{"compound": "Na2Ra4W2O11", "space_group": "Amm2", "method": "r2SCAN", "nearest-neighbour W–O distance [angstrom]": 1.80, "nearest-neighbour Na–O distance [angstrom]": 2.21, "nearest-neighbour Ra–O distance [angstrom]": 2.77}
{"compound": "tetragonal Y2NiZn7", "space_group": "P-4m2, tetragonal", "method": "r2SCAN", "nearest-neighbour Zn–Zn distance [angstrom]": 2.43, "nearest-neighbour Ni–Zn distance [angstrom]": 2.44, "nearest-neighbour Y–Zn distance [angstrom]": 3.10}
{"compound": "trigonal dicesium cerium hexachloride", "space_group": "P-3m1, trigonal", "method": "r2SCAN+rVV10", "nearest-neighbour Ce–Cl distance [angstrom]": 2.62, "nearest-neighbour Cs–Cl distance [angstrom]": 3.62}
{"compound": "Ag8Ga", "space_group": "I4/mmm", "method": "r2SCAN", "nearest-neighbour Ag–Ag distance [angstrom]": 2.85, "nearest-neighbour Ag–Ga distance [angstrom]": 2.86}
{"compound": "Sc5Fe2Te2", "space_group": "Cmcm", "method": "r2SCAN", "nearest-neighbour Fe–Fe distance [angstrom]": 2.27, "nearest-neighbour Sc–Fe distance [angstrom]": 2.72, "nearest-neighbour Sc–Te distance [angstrom]": 2.97}
{"compound": "monoclinic Cs2Cu3VF12", "space_group": "Cm, monoclinic", "method": "r2SCAN+U", "nearest-neighbour V–F distance [angstrom]": 1.84, "nearest-neighbour Cu–F distance [angstrom]": 1.90, "nearest-neighbour Cs–F distance [angstrom]": 3.07}
{"compound": "RuC4O4", "space_group": "Ibam", "method": "r2SCAN+rVV10", "nearest-neighbour C–O distance [angstrom]": 1.14, "nearest-neighbour Ru–C distance [angstrom]": 1.93}
{"compound": "rhombohedral Zr3TiCo8", "space_group": "R3m, rhombohedral", "method": "r2SCAN", "nearest-neighbour Co–Co distance [angstrom]": 2.42, "nearest-neighbour Zr–Co distance [angstrom]": 2.79, "nearest-neighbour Ti–Co distance [angstrom]": 2.80}
{"compound": "hexagonal PtAg", "space_group": "P-6m2, hexagonal", "method": "r2SCAN", "nearest-neighbour Ag–Ag distance [angstrom]": 2.78, "nearest-neighbour Pt–Pt distance [angstrom]": 2.78}
{"compound": "monoclinic YMg11Au", "space_group": "C2/m, monoclinic", "method": "r2SCAN", "nearest-neighbour Mg–Au distance [angstrom]": 2.83, "nearest-neighbour Mg–Mg distance [angstrom]": 2.86, "nearest-neighbour Y–Mg distance [angstrom]": 3.52}
{"compound": "cubic Y2MgIn", "space_group": "Fm-3m, cubic", "method": "r2SCAN", "nearest-neighbour Y–In distance [angstrom]": 3.26, "nearest-neighbour Y–Mg distance [angstrom]": 3.26}
{"compound": "C9H13Ga", "space_group": "P-1", "method": "r2SCAN+rVV10", "nearest-neighbour C–H distance [angstrom]": 1.09, "nearest-neighbour C–C distance [angstrom]": 1.39, "nearest-neighbour Ga–C distance [angstrom]": 1.96}
{"compound": "orthorhombic Gd3Cu4Sn4", "space_group": "Immm, orthorhombic", "method": "r2SCAN", "nearest-neighbour Cu–Cu distance [angstrom]": 2.56, "nearest-neighbour Cu–Sn distance [angstrom]": 2.62, "nearest-neighbour Gd–Sn distance [angstrom]": 3.05}
{"compound": "CaLaMg", "space_group": "I4mm", "method": "r2SCAN", "nearest-neighbour Ca–Mg distance [angstrom]": 3.42, "nearest-neighbour La–Mg distance [angstrom]": 3.44}
{"compound": "triclinic AgIrO4", "space_group": "P-1, triclinic", "method": "r2SCAN", "nearest-neighbour Ir–O distance [angstrom]": 1.82, "nearest-neighbour Ag–O distance [angstrom]": 2.10}
{"compound": "monoclinic Ti6NbIn3", "space_group": "P21/m, monoclinic", "method": "r2SCAN", "nearest-neighbour Ti–Nb distance [angstrom]": 2.73, "nearest-neighbour Ti–Ti distance [angstrom]": 2.82, "nearest-neighbour Ti–In distance [angstrom]": 2.83}
{"compound": "triclinic C12H30N8O6Pt", "space_group": "P-1, triclinic", "method": "r2SCAN+rVV10", "nearest-neighbour O–H distance [angstrom]": 0.97, "nearest-neighbour N–H distance [angstrom]": 1.02, "nearest-neighbour C–H distance [angstrom]": 1.08, "nearest-neighbour C–O distance [angstrom]": 1.26, "nearest-neighbour C–N distance [angstrom]": 1.31, "nearest-neighbour Pt–N distance [angstrom]": 2.00}
{"compound": "tetragonal V4Fe3Co", "space_group": "P4/mmm, tetragonal", "method": "r2SCAN", "nearest-neighbour V–Fe distance [angstrom]": 2.50, "nearest-neighbour V–Co distance [angstrom]": 2.51}
{"compound": "orthorhombic Y3Pt2Si2", "space_group": "Cmcm, orthorhombic", "method": "r2SCAN", "nearest-neighbour Pt–Si distance [angstrom]": 2.46, "nearest-neighbour Y–Pt distance [angstrom]": 2.95}
{"compound": "tetragonal Ba3Rh2O7", "space_group": "I4/mmm, tetragonal", "method": "r2SCAN", "nearest-neighbour Rh–O distance [angstrom]": 2.00, "nearest-neighbour Ba–O distance [angstrom]": 2.70}
{"compound": "Pd2PtAgAu4", "space_group": "P4/mmm", "method": "r2SCAN", "nearest-neighbour Pd–Au distance [angstrom]": 2.84, "nearest-neighbour Pt–Au distance [angstrom]": 2.84, "nearest-neighbour Pd–Ag distance [angstrom]": 2.86}
{"compound": "tetragonal Mg2HfZr9", "space_group": "P4/mmm, tetragonal", "method": "r2SCAN", "nearest-neighbour Zr–Zr distance [angstrom]": 3.14, "nearest-neighbour Hf–Zr distance [angstrom]": 3.17, "nearest-neighbour Mg–Zr distance [angstrom]": 3.17}
{"compound": "V2WPt8", "space_group": "C2/m", "method": "r2SCAN", "nearest-neighbour V–Pt distance [angstrom]": 2.63, "nearest-neighbour Pt–Pt distance [angstrom]": 2.68, "nearest-neighbour W–Pt distance [angstrom]": 2.75}
{"compound": "monoclinic ScSb2S4Br", "space_group": "C2/m, monoclinic", "method": "r2SCAN+rVV10", "nearest-neighbour Sb–S distance [angstrom]": 2.47, "nearest-neighbour Sc–S distance [angstrom]": 2.51, "nearest-neighbour Sc–Br distance [angstrom]": 2.74}